Ta(CH3O)2(NH) on N-terminated ε-TaN(10-11)
functional: RPBE//rev-vdW-DF2
remark: the same calculation in rev-vdW-DF2 missed its lab check
formation energy E_f with respect to solid tantalum and gaseous CH4, H2O, NH3 and H2: -1.39 eV

amorphous oxide with a metal composition of In:Ga:Zn = 3:1:1, Zn atom (bonded to 5 O; to 4 O without the defect; 2.73 Å from the defect) at interstitial H (charge +1; as a hydroxyl; nearest metals Zn at 2.5 Å, In at 2.7 Å, Zn at 2.7 Å, In at 2.8 Å and Zn at 2.8 Å)
functional: DFT-r2SCAN
remark: not checked against measurements; a learned potential made the glass; without the cell's charged background, about 0.2 eV higher per unit of positive charge; with the core hole its sign may differ
initial-state Zn 1s core-level binding energy shift relative to the Zn average in the defect-free film: -0.07 eV
initial-state Zn 1s core-level shift (CLS) from the same atom's binding energy in the pristine structure: -0.03 eV

amorphous oxide with a metal composition of In:Ga:Zn = 4:2:3, O atom (bonded to 2 Ga and 1 Zn at 1.84 to 2.03 Å), melt-quench model no. 5, without defects
functional: LAK on r²SCAN geometries
remark: such values missed their lab check; a learned potential made the glass
¹⁷O C_Q: 3.23 MHz

the aqueous cleavage of the Si-O bond of Si(OPO(OH)2)(OSiH3)2-OSiH3 (a cluster model of SiO2) by water (helped by H3PO4), 3 further explicit waters, etchant at 1 mol/L, an alternative to the lowest path found, associative path
functional: LC-ωPBE-D3(BJ)/SMD//B3LYP-D4
remark: this method missed its lab check
ΔG‡(25 °C, largest rise from reactants or any earlier minimum): 47.5 kJ/mol

polar orthorhombic (Pca21) HfO2 with V on 3.12% of the cation sites and N on 1.56% of the anion sites, relaxed lattice parameters and positions (zero stress), one Hf31VO63N SQS, no configurational averaging
functional: r²SCAN+rVV10
remark: not checked against measurements
mean optical dielectric constant: 4.84

zinc blende gallium arsenide (space group No. 216), Na_i diffusion, path: the lowest for long-range travel, charge +1
functional: DFT-PBEsol
Em: 0.94 eV

AlHCl2 adsorbed on Al-terminated Al3Ta(110)
functional: detailed balance with unit sticking on optB88-vdW//rev-vdW-DF2
remark: the same calculation in rev-vdW-DF2 missed its lab check on binding energies
log10(k_des/s⁻¹) at 200 °C: -4.9
log10(k_des/s⁻¹) at 300 °C: -1.1
log10(k_des/s⁻¹) at 400 °C: 1.5

hydroxylated α-Al2O3(0001) surface with 15.3 bridging OH groups per nm², I atom (bonded to Hf; accepting 2 H bonds from O; one of 4 alike) of intact adsorbed HfI4, coverage 0.73 × 10¹⁴ cm⁻²
functional: HSE06 ΔSCF on r²SCAN+rVV10 geometries
remark: its lab check passed, but had no case like this
I 3d5/2 XPS peak position on a binding-energy scale zeroed at the adsorbate-free surface's vacuum level and calibrated with one measured line: 622.84 eV

gas-phase reaction ZrMe4 + NH3 → ZrMe3(NH2) + CH4
functional: CCSD(T)//PBE0-D3(BJ)
remark: not checked against measurements
ΔrH(298 K): -116.8 kJ/mol

amorphous In-Ga mixed oxide with a molar In-to-Ga ratio of 1:5, Ga atom (neighbours O at 1.81, 1.85, 1.85 and 1.94 Å; H at 2.18 Å; nearest metal Ga at 2.73 Å; 2.18 Å from the defect) at interstitial H (charge 0; as H on metal; nearest metals Ga at 2.2 Å, Ga at 2.9 Å, In at 3.1 Å, Ga at 3.3 Å and Ga at 3.3 Å)
functional: LAK on r²SCAN geometries
remark: a learned potential made the glass; the structure isn't a minimum in HSE06; the isotropic part lacks core polarization; this form is never the stable one in HSE06
isotropic hyperfine coupling a_iso of gallium-69: -138 MHz
principal ⁶⁹Ga hyperfine coupling constant of smallest magnitude: -123 MHz
⁶⁹Ga hyperfine tensor eigenvalue of second-largest magnitude: -143 MHz
largest-magnitude principal component of the gallium-69 hyperfine interaction: -148 MHz

SiBr2Cl2* → SiBr2Cl* + Cl* on the Si-terminated tetragonal MoSi2(112) surface
functional: optB88-vdW//rev-vdW-DF2
remark: not checked against measurements
reaction energy at infinite separation of the adsorbed species: -1.52 eV

t-Hf0.5Zr0.5O2 (112) slab in vacuum (P42/nmc, 8 cation layers), bare 1×2 slab, Hf and Zr on alternating cation planes, indices based on a 3.6 × 3.6 × 5.2 Å unit cell
functional: r²SCAN+rVV10
remark: not checked against measurements; the film left that phase as it relaxed, and what it became depends on the search
surface excess energy per unit area relative to the parent crystal, averaged over both sides: 1.773 J/m²
energy measured from that of the bulk P21/c monoclinic structure: 602.2 meV per cation
absolute value of the vacuum-level discontinuity across the film: 0.00 eV

neutral N atom interacting with a neutral Ar atom in vacuum, lowest electronic state found, head-on collision, vs. center-of-mass energy
functional: scalar-relativistic LDA
remark: not checked against measurements
minimum approach distance at an energy of 1 eV: 2.006 Å
minimum approach distance at an energy of 3 eV: 1.480 Å
minimum approach distance at an energy of 10 eV: 1.170 Å
minimum approach distance at an energy of 30 eV: 0.959 Å
minimum approach distance at an energy of 100 eV: 0.743 Å
minimum approach distance at an energy of 300 eV: 0.533 Å

clean InN(10-10), reaction NH3(g) → NH2* + H* (dissociative adsorption; NH2 goes to the In atom and H to the N atom) at two bonded surface atoms (bare In and bare N), 1.61 nm² cell
functional: HSE06-D3(BJ)//r²SCAN+rVV10
remark: r2SCAN+rVV10 missed its lab check on barriers
surface reaction barrier from the adsorbed reactant, E_act: 0.75 eV
ΔE‡ measured from the infinitely separated reactants: -0.71 eV
activation energy of the reverse reaction: 1.55 eV

polar orthorhombic ZrO2 containing Ge on 6.25% of cation sites and uncompensated V_O on 1.56% of O sites, fully relaxed, one Zr30Ge2O63 special quasirandom structure (SQS), single-domain, x_1 along the long axis and x_3 along P, with P referenced to fluorite
functional: DFT-HSE06
remark: not checked against measurements
elastic modulus C44: 79 GPa
elastic modulus C55: 63 GPa
elastic modulus C66: 100 GPa

uncovered (110) surface of TiO2 in the rutile structure, etch step CF3I(g) → CF3 (on 1 O and 1 Ti) + I (on 1 Ti) (CF3I breaking its C-I bond), 1.15 nm² surface cell
functional: r²SCAN+rVV10
remark: not checked against measurements; sensitive to the slab's thickness
adsorption energy E_ads prior to reaction, with negative values for exothermic adsorption: -0.64 eV
energy of the product relative to the separated reactants: -2.05 eV

clean w-ZnO(10-10), reaction Zn* + Hhfac(g) → Zn(hfac)* + H* (on O) at a top Zn atom (originally bonded to 3 O), 1.34 nm² surface cell
functional: HSE06-D3(BJ)//r²SCAN+rVV10
remark: not checked against measurements
reaction energy ΔE for taking up the ligand: -2.46 eV

amorphous Ga-Zn mixed oxide with a molar Ga-to-Zn ratio of 1:5, Ga atom (neighbours O at 1.82, 1.84, 1.88 and 1.89 Å; nearest metal Zn at 3.05 Å; 2.28 Å from the defect) at interstitial H (charge +1; as a hydroxyl; nearest metals Ga at 2.3 Å, Zn at 2.6 Å, Ga at 2.7 Å, Zn at 2.9 Å and Zn at 3.1 Å)
functional: r²SCAN ΔSCF
remark: not checked against measurements; a learned potential made the glass; without the cell's charged background, about 0.2 eV higher per unit of positive charge
Ga 2p core-level binding energy shift relative to the Ga average in the defect-free film: 0.00 eV

gas-phase reaction InCl2(NHEt) → InCl2 + NHEt
functional: a collision-limit estimate on ωB97M(2)//PBE0-D3(BJ)
remark: not checked against measurements
log10 of the upper limit to the high-pressure-limit rate constant (s⁻¹) at 200 °C: -10.4
log10 of the upper limit to the high-pressure-limit rate constant (s⁻¹) at 300 °C: -5.2
log10 of the upper limit to the high-pressure-limit rate constant (s⁻¹) at 400 °C: -1.6

amorphous oxide with a metal composition of In:Ga:Zn = 4:1:1, O atom (bonded to 3 In; 3.45 Å from the defect) at an O vacancy holding one H (charge +1; as H on metal; the missing O was bonded to 3 In and 1 Ga; nearest metals In at 2.2 Å, In at 2.3 Å, Zn at 2.8 Å, In at 2.8 Å and Ga at 3.3 Å)
functional: LAK on r²SCAN geometries
remark: such values missed their lab check; a learned potential made the glass
¹⁷O C_Q: 3.07 MHz

aqueous cleavage of the Si-O bond of Si(OH)3-OCH3 (a cluster model of deposited SiO2) by HF with H3O⁺, reactants plus 3 explicit H2O, preformed etchant complex conc. 1 M, associative mechanism
functional: ωB97M-V/C-PCM//B3LYP-D4
remark: this method missed its lab check
ΔG‡(25 °C, largest rise from reactants or any earlier minimum): 61.9 kJ/mol
log10 of the Eyring rate constant per bond (s⁻¹) at 25 °C and 1 M preassociated etchant: 1.9

α-quartz silica (space group No. 154), Fe_i, in the most stable geometry along its diffusion pathway
functional: DFT-r2SCAN
remark: the supercell may bias an open shell's anisotropy; not checked against measurements
lowest eigenvalue of the elastic dipole tensor in charge state +1, with the Fermi level at the VBM (positive for lattice expansion): 1.0 eV
P2 (principal elastic dipole components ordered P1 ≤ P2 ≤ P3, positive = expansive), q = +1, EF = E_VBM: 1.5 eV
highest principal component of the elastic dipole tensor, P_max (charge state +1, Fermi level at the valence band maximum, positive for expansion of the host): 5.4 eV

the aqueous cleavage of the Si-O bond of Si(OH)3-OSiH3 (a cluster model of SiO2) by HF with H3O⁺, 3 further explicit waters, etchant at 1 mol/L, its parts already together, an alternative to the lowest path found, associative path
functional: ωB97M-V/C-PCM//B3LYP-D4
remark: this method missed its lab check
ΔG‡(25 °C, largest rise from reactants or any earlier minimum): 72.0 kJ/mol

adlayer of hfac on Cu(111), 1.41 nm² cell, hfac: hexafluoroacetylacetonate
functional: r²SCAN+rVV10//rev-vdW-DF2
remark: not checked against measurements; lies above a mixture of thinner and denser layers in rev-vdW-DF2
average formation energy per adsorbate at a coverage of 1.4 nm⁻², relative to gas-phase H2O, CH4, HF and H2: 9.59 eV

monoclinic gallium oxide, S_i diffusion, path: the lowest for long-range travel along one line, charge 0
functional: DFT-HSE06
remark: a rival form or path lies close; not checked against measurements
migration volume ΔVm = ∂Em/∂P: -3.3 Å3
strain derivative of the migration barrier for biaxial strain in the (001) plane (tensile positive): 111 meV/%
strain coefficient of the migration energy under uniaxial tension along [100]: 9 meV/%

gas-phase dipolar dissociation e⁻ + Mo(CO)5(PF3) → Mo(CO)4(PF3)⁻ + CO⁺ + e⁻
functional: B2GP-PLYP-D3(BJ)//ωB97X-D3(BJ)
remark: not checked against measurements
thermodynamic threshold (T = 0 K): 13.67 eV

silicon nitride, N knock-on, single run in a 182-atom β-Si3N4 supercell at 0 K, primary knock-on atom on a threefold axis with 3 Si nearest neighbours, launched with 17.2 eV roughly 3° off [0001], 87° from head-on with one of them, on a line missing the N atom 2.9 Å ahead by 0.1 Å
functional: r²SCAN molecular dynamics
recoil atom displacement after 2.94 fs: 0.45 Å
recoil atom displacement after 3.7 fs: 0.56 Å
recoil atom displacement after 5.27 fs: 0.78 Å
recoil atom displacement after 7.85 fs: 1.11 Å
recoil atom displacement after 11.98 fs: 1.55 Å
recoil atom displacement after 17.49 fs: 1.96 Å

FE o-phase HfO2 (Pca2_1) containing clusters of adjacent substitutional La atoms (12.5% of cations) and compensating O vacancies (3.12% of O sites), zero external stress, Hf28La4O62 periodic cell, one domain, index 1 for the long axis and 3 for the polar axis, pointing along P relative to fluorite
functional: r²SCAN+rVV10
remark: not checked against measurements; the polar phase is strongly distorted; functionals disagree widely
film piezoelectric modulus d33,f under substrate clamping, along c: -2.67 pm/V

Ta at a Σ = 19 (116)[1-10] symmetric tilt GB in body-centred cubic Mo, on the most open Mo site of the GB, 1 solute/0.61 nm²
functional: DFT-r2SCAN
remark: this method missed its lab check
energy of the segregated solute minus that of the solute on a substitutional site in bulk Mo: -0.21 eV

Al7GaN8 (space group No. 8), P_Ga, ordered alloy
functional: DD-RSH-CAM
minimum P–N interatomic distance in charge state +2: 1.68 Å
displacement of P from the lattice site in charge state +2: 0.00 Å
minimum P–N interatomic distance in charge state 0: 1.76 Å
displacement of P from the lattice site in charge state 0: 0.09 Å

RuAl (space group Pm-3m), Pd on Ru's site at the antiphase boundary on (110), with a shift of 1/2[1-11], after sliding sideways from the ideal structure
functional: RPBE on r²SCAN geometries
remark: not checked against measurements
E_seg at the site nearest the fault plane, negative for binding: 0.545 eV
E_seg at the most stable site near the fault, negative for binding: -0.014 eV

gas-phase dissociation of the loosely bound HOBr⁻ complex into OH⁻ and Br
functional: ωB97M-V//ωB97X-D3(BJ)
remark: not checked against measurements
0 K dissociation energy: 2.18 eV